Y-cesium tin iodide; r²SCAN+rVV10; mean atoms-in-molecules (AIM) basin volume for Cs: 39.2 Å³; mean atoms-in-molecules (AIM) basin volume for Sn: 25.8 Å³; mean atoms-in-molecules (AIM) basin volume for I: 50.6 Å³
C9H12BrN3O4S in P-1; r²SCAN+rVV10; average volume per atom: 10 Å³/atom
Sr2InTeO6 in P21/c; HSE; theoretical E_g: 0.0 eV
La3Ag3Bi4 in I-43d; r²SCAN+rVV10; mean atoms-in-molecules (AIM) basin volume for La: 23.8 Å³; mean atoms-in-molecules (AIM) basin volume for Ag: 22.5 Å³; mean atoms-in-molecules (AIM) basin volume for Bi: 34.6 Å³
SrCa2MgAg4 in R-3m; r²SCAN; C11: 58.1 GPa; C12: 38.8 GPa; C13: 23.8 GPa; C33: 27.6 GPa; C44: 9.0 GPa; C14: 1.5 GPa
LaSc2Ni9 in P63/mmc; r²SCAN; μ_0M: 0.080 T; P(E_F): -37 %
Zr2PdCu in P4/mmm; r²SCAN; N(E_F): 0.94 per eV per atom
CaAg3Sn3 in R-3; r²SCAN; E_form: -0.1 eV/atom
Mg8Pt2In in C2/m; r²SCAN; ħω_p (intraband, unscreened): 5.28 eV; minimum unscreened ħω_p over polarizations: 4.41 eV; lowest plasmon excitation energy: 12.28 eV; plasmonic figure of merit −ε′/ε″ at 633 nm: 1.0; total solar absorptance of an opaque surface: 25 %; luminous transmittance of a 10 nm thick film: 25 %
MnSc2ZrS6 in R3; r²SCAN; energy above the hull (EAH): 56 meV atom⁻¹; cohesive energy E_c: 5.28 eV/atom; calculated density: 3.39 g/cc
Hf4ZrMo in C2/m; r²SCAN; Fermi-level DOS including spin-orbit effects: 1.09 per eV per atom
Zr2VPd4As4 in Pm; r²SCAN; mean Bader charge on zirconium atoms: 1.70 e; mean Bader charge on vanadium atoms: 1.15 e; mean Bader charge on palladium atoms: -0.44 e; mean Bader charge on arsenic atoms: -0.70 e